Calculated properties

Q: What does r2SCAN+rVV10 on rev-vdW-DF2 geometries give for an ordered monolayer of the phosphonic acid C11H23O3P (R-PO(OH)2 → RPO3H* + ½ H2, R = undec-10-enyl) on pristine Al(111) (remark: not checked against measurements; a thicker slab binds a little more weakly; a small difference, which magnifies errors)?
A: The differential reaction energy per molecule from 3.63 to 4.15 molecules/nm² (negative = favorable) is -3.0 eV and the differential reaction energy per molecule from 4.15 to 4.84 molecules/nm² (negative = favorable) is -3.4 eV.

Q: What does rev-vdW-DF2 give for an ordered monolayer of the carboxylic acid C8H8O2 (R-COOH → RCOO* + H*, R = benzyl, H* on a surface anion) on bare Cu2O(111) surface (remark: not checked against measurements; a non-stoichiometric surface may be more stable; a small difference, which magnifies errors; at one density or more, not every molecule is bonded to the surface; at one density or more, protons moved, so the layer isn't quite the equation's product; at one density or more, includes a rearrangement of the surface)?
A: The differential reaction energy per molecule from 3.23 to 4.84 molecules/nm² (negative = favorable) is -1.2 eV.

Q: What does optB88-vdW on rev-vdW-DF2 geometries give for an ordered monolayer of the sulfonic acid C8H18O3S (R-SO3H → RSO3* + H*, R = octyl, H* on a surface anion) on rutile GeO2, clean (110) surface (remark: not checked against measurements; sensitive to the slab's thickness; a small difference, which magnifies errors)?
A: The differential reaction energy per molecule from 2.80 to 3.74 molecules/nm² (negative = favorable) is -1.9 eV.

Task: estimate the optB88-vdW on rev-vdW-DF2 geometries result for an ordered monolayer of C6H6O (R-OH → RO* + H*, R = phenyl, H* on a surface anion) on bare GaN(10-10) surface (remark: not checked against measurements; a small difference, which magnifies errors).
Answer: differential reaction energy per molecule from 2.43 to 3.04 molecules/nm² (negative = favorable) -3.6 eV and differential reaction energy per molecule from 3.04 to 4.06 molecules/nm² (negative = favorable) -2.1 eV

Task: estimate the BEEF-vdW on rev-vdW-DF2 geometries result for an ordered monolayer of the carboxylic acid C13H10O2 (R-COOH → RCOO* + H*, R = biphenyl-4-yl, H* on a surface anion) on bare monoclinic ZrO2(-111) substrate (remark: not checked against measurements; a small difference, which magnifies errors).
Answer: differential reaction energy per molecule from 2.25 to 4.51 molecules/nm² (negative = favorable) -1.6 eV

Q: What does optB88-vdW on rev-vdW-DF2 geometries give for an ordered monolayer of the carboxylic acid C9H18O2 (R-COOH → RCOO* + ½ H2, R = octyl) on pristine Pd(111) (remark: not checked against measurements; r2SCAN+rVV10's magnetism here may be an artefact; a small difference, which magnifies errors)?
A: The differential reaction energy per molecule from 3.81 to 4.36 molecules/nm² (negative = favorable) is -0.9 eV and the differential reaction energy per molecule from 4.36 to 5.09 molecules/nm² (negative = favorable) is -1.0 eV.

Task: estimate the optB88-vdW on rev-vdW-DF2 geometries result for an ordered monolayer of the thiol C8H18S (R-SH → RS* + ½ H2, R = octyl) on bare TiN(100) surface (remark: not checked against measurements; a small difference, which magnifies errors).
Answer: differential reaction energy per molecule from 3.20 to 3.74 molecules/nm² (negative = favorable) -1.7 eV

Q: What does optB88-vdW on rev-vdW-DF2 geometries give for an ordered monolayer of the sulfonic acid C18H38O3S (R-SO3H → RSO3* + H*, R = octadecyl, H* on a surface anion) on bare tetragonal SrTiO3(001), SrO-ended (remark: not checked against measurements; a small difference, which magnifies errors)?
A: The differential reaction energy per molecule from 2.20 to 3.30 molecules/nm² (negative = favorable) is -5.0 eV and the differential reaction energy per molecule from 3.30 to 4.95 molecules/nm² (negative = favorable) is -4.2 eV.